* orthorhombic Cu₂MgI₄ [#65]: HSE06 calculated band gap 1.07 eV